{"compound": "the product complex of the gas-phase ligand exchange PtCl2(CO)2 + Al(C2H5)3 → Pt(C2H5)Cl(CO)2 + Al(C2H5)2Cl", "system": "singlet", "method": "ωB97X-D3(BJ)", "Al-Cl distance (bond that the reaction forms) [Å]": 2.19, "Al-Cl Mayer bond order (bond that the reaction forms)": 0.88}
{"compound": "transition state of the gas-phase ligand exchange Mo((CH3)3CN)2Cl2 + AlH3 → MoH((CH3)3CN)2Cl + AlH2Cl", "system": "step 2 of 2 on the singlet surface", "method": "ωB97X-D3(BJ)", "Al-Cl distance (bond that the reaction forms) [Å]": 2.21, "Al-Cl Mayer bond order (bond that the reaction forms)": 0.77}
{"compound": "the reactant complex of the gas-phase ligand exchange MoO2(CH3)Cl + Al(CH3)3 → MoO2(CH3)2 + Al(CH3)2Cl", "system": "singlet", "method": "ωB97X-D3(BJ)", "Al-Cl distance (bond that the reaction forms) [Å]": 4.34, "Al-Cl Mayer bond order (bond that the reaction forms)": 0.00}
{"compound": "intermediate species in the vapor-phase ligand exchange of WH3Cl2 with AlH3 producing WH4Cl and AlH2Cl", "system": "doublet, old and new bonds both present", "method": "ωB97X-D3(BJ)", "Al-Cl distance (bond that the reaction forms) [Å]": 2.17, "Al-Cl Mayer bond order (bond that the reaction forms)": 0.94}
{"compound": "VH(O)Cl2···Al(CH3)2Cl product complex formed by gas-phase ligand exchange between VOCl3 and AlH(CH3)2", "system": "singlet spin state", "method": "ωB97X-D3(BJ)", "Al-Cl distance (bond that the reaction forms) [Å]": 2.32, "Al-Cl Mayer bond order (bond that the reaction forms)": 0.54}
{"compound": "Ir(C2H5)Cl2···Al(C2H5)2Cl product complex formed by gas-phase ligand exchange between IrCl3 and Al(C2H5)3", "system": "on the triplet surface", "method": "ωB97X-D3(BJ)", "Al-Cl distance (bond that the reaction forms) [Å]": 2.27, "Al-Cl Mayer bond order (bond that the reaction forms)": 0.72}
{"compound": "intermediate species in the vapor-phase ligand exchange of SnCl2 with Al(C2H5)3 producing Sn(C2H5)Cl and Al(C2H5)2Cl", "system": "2S+1 = 1, both reactant-side and product-side bonds present", "method": "ωB97X-D3(BJ)", "Al-Cl distance (bond that the reaction forms) [Å]": 2.28, "Al-Cl Mayer bond order (bond that the reaction forms)": 0.64}